PBEsol on r²SCAN+rVV10 geometries run on free-standing (100) film of 6 cation layers cut from body-centred tetragonal (P42/mnm) ZnO, 5.5 × 5.5 × 3.3 Å cell setting, 2×1 lateral supercell, uptake of 4 H2O per 36 Å² of each surface (remark: not checked against measurements) finished: relative energy (bulk P63mc wurtzite plus free H2O at 0 K set to zero) = -135.6 meV per cation, relative energy of the parent bulk structure with respect to wurtzite (P63mc) = 61.9 meV per cation
one-shot HSE06 on r²SCAN+rVV10 orbitals and geometries run on a free-standing (100) film of 8 cation layers cut from rock salt (Fm-3m) AlN, 2×2 cell, with 3 H2O taken up on each face per 32 Å² cell (remark: not checked against measurements; it may have no barrier to the lower form; only metastable) finished: relative energy (bulk P63mc wurtzite plus free H2O at 0 K set to zero) = 192.6 meV per cation